{"formula": "(100)-oriented Zn2Cr3O8 surface", "sg": "C2/m", "case": "4.7 Å thick film", "xc": "HSE06", "net moment [μB per atom]": 0.5}
{"formula": "(010)-oriented MnAl2 surface", "sg": "Fddd", "case": "5.9 Å thick film", "xc": "r2SCAN", "net moment [μB per atom]": 1.0}
{"formula": "CuPdCo8Ni", "sg": "Cm", "xc": "PBEsol", "net moment [μB per atom]": 1.3}
{"formula": "UNI", "sg": "P4/nmm", "case": "two-dimensional crystal, 2-layer", "xc": "rVV10+SOC", "net moment [μB per atom]": 0.6}
{"formula": "MoRuIrO6", "sg": "P3m1", "xc": "PBEsol", "net moment [μB per atom]": 0.2}
{"formula": "Fe3Co4", "case": "(001)-oriented slab, t_film ≈ 10 Å, surface ∥ parent {100}_cubic", "xc": "HISS", "net moment [μB per atom]": 2.3}
{"formula": "(100)-oriented CaPdMnGe2 surface", "sg": "I-4m2", "case": "6.2 Å thick film", "xc": "r2SCAN", "net moment [μB per atom]": 0.8}
{"formula": "PaCl4", "case": "(001)-oriented slab, thickness t ≈ 8 Å", "xc": "SCAN+rVV10", "net moment [μB per atom]": 0.2}
{"formula": "CoPt4Ni4", "sg": "I4/mmm", "xc": "r2SCAN+rVV10", "net moment [μB per atom]": 0.8}
{"formula": "Ba2SrFeO6", "sg": "I4/m", "case": "(100) surface, 8.8 Å film", "xc": "HSE06", "net moment [μB per atom]": 0.4}
{"formula": "FePt2", "sg": "I4_1/amd", "xc": "LDA", "net moment [μB per atom]": 1.2}
{"formula": "MnNi4", "sg": "C2/m", "xc": "vdW-DF2", "net moment [μB per atom]": 0.7, "experiment": "Ni0.8Mn0.2 (alloy): saturation moment per atom = 0.43 μB (96 K, at elevated temperature, not extrapolated to 0 K, magnetization)"}
{"formula": "(110)-oriented FePd2Cu surface", "sg": "P4/mmm", "case": "7.7 Å thick film", "xc": "HSE06", "net moment [μB per atom]": 1.0}
{"formula": "(001)-oriented CrAl12 surface", "sg": "Im-3", "case": "3.7 Å thick film", "xc": "LDA", "remark": "doubtful", "net moment [μB per atom]": 0.2}
{"formula": "Co2B", "sg": "I4/mcm", "xc": "r2SCAN", "net moment [μB per atom]": 0.9, "experiment": "saturation moment per atom = 0.507 μB (printed per 3d atom)"}
{"formula": "EuHg", "sg": "Pm-3m", "case": "(110) surface, 8.1 Å film", "xc": "HISS", "net moment [μB per atom]": 3.6}
{"formula": "(001)-oriented Rb2MnCu2Te4 surface", "sg": "C2/m", "case": "9.6 Å thick film", "xc": "HSE06", "net moment [μB per atom]": 0.4}
{"formula": "(110)-oriented MnRh5In4 surface", "sg": "P4/mmm", "case": "8.9 Å thick film", "xc": "optB88-vdW", "net moment [μB per atom]": 0.4}
{"formula": "(110)-oriented MnNi2Al3 surface", "sg": "P4/mmm", "case": "4.0 Å thick film", "xc": "r2SCAN", "net moment [μB per atom]": 0.6}
{"formula": "Sc5Cu4Al", "case": "(101) film, about 13 Å thick ({510} on the underlying cubic axes), with Au for the outermost Cu", "xc": "PBEsol", "net moment [μB per atom]": 0.0}
{"formula": "VTeI", "sg": "P21/m", "case": "sheet, 1 layer", "xc": "r2SCAN+D3(BJ)", "net moment [μB per atom]": 0.7}
{"formula": "(10-10)-oriented FeCo8Ni3 surface", "sg": "P-31m", "case": "3.7 Å thick film", "xc": "r2SCAN", "net moment [μB per atom]": 1.8}
{"formula": "CoNi4", "sg": "I4/m", "xc": "AM05", "net moment [μB per atom]": 0.8}
{"formula": "(11-20)-oriented RuCo2PtAl4 surface", "sg": "R-3m", "case": "4.1 Å thick film", "xc": "MS-PBEl", "net moment [μB per atom]": 0.4}
{"formula": "LaMn6Sn4Ge2", "sg": "P6/mmm", "xc": "PBEsol", "net moment [μB per atom]": 0.9}
{"formula": "(010)-oriented AgMnBr3 surface", "sg": "C2/m", "case": "12.2 Å thick film", "xc": "HISS", "net moment [μB per atom]": 1.0}
{"formula": "(110)-oriented V3Se4 surface", "sg": "C2/m", "case": "12.8 Å thick film", "xc": "PBEsol", "remark": "not the ground state", "net moment [μB per atom]": 0.4}
{"formula": "(010)-oriented GdO2 surface", "sg": "C2/m", "case": "7.8 Å thick film", "xc": "rMS-RPBEl", "net moment [μB per atom]": 2.3}
{"formula": "HNiOCl", "sg": "P6_3mc", "xc": "HSE06", "net moment [μB per atom]": 0.5}
{"formula": "TiVO4", "sg": "P2_12_12_1", "xc": "PBEsol", "net moment [μB per atom]": 0.2}
{"formula": "WMoPt4", "case": "(110) film, about 8 Å thick, with Fe for the outermost Mo", "xc": "r2SCAN", "net moment [μB per atom]": 0.4}
{"formula": "(10-10)-oriented PtNi5 surface", "sg": "P-3m1", "case": "8.9 Å thick film", "xc": "r2SCAN", "net moment [μB per atom]": 0.7}